Simulation summary

When GaSb4As5 (Cm) is calculated with r²SCAN, the average distance from the Sb site to its 4 nearest neighbors is 2.982 Å.
When the indium gallium aluminum antimonide In<sub>2</sub>GaAlSb<sub>4</sub> (Pm, monoclinic) is calculated with HSE06, the average distance from the Sb site to its 4 nearest neighbors is 2.752 Å.